Task: estimate the vdW-DF3-opt2 result for Se_S× (site 2 of 2) in ordered Hf0.75Zr0.25S0.5Se1.5 [P3m1, trigonal] (pure-element reservoirs, 36-atom supercell) (remark: doubtful: it includes the strain energy of another functional's geometry).
Answer: formation energy 0.57 eV

Q: What does MACE-MPA-0+D3(BJ) (machine-learned potential) give for Si substituting for P in CdGePAs [Cc] (1 in 8)?
A: The substitution energy is 0.83 eV.

Q: What does r2SCAN+SOC give for Pt_Au (10-fold site) in Au2CuSn intermetallic [R3m, rhombohedral] (on 1 of 16 sublattice sites) (remark: doubtful: it includes the strain energy of another functional's geometry)?
A: The substitution energy is -0.50 eV.

Q: What does r2SCAN+D3(BJ) give for V_Al× (site 5 of 6) in GaAl6N3P4 [R3m, rhombohedral] (simulation box of 42 atoms) (remark: doubtful)?
A: The net spin moment of the cell is 0.336 μB and the largest spin moment on one atom is 0.056 μB.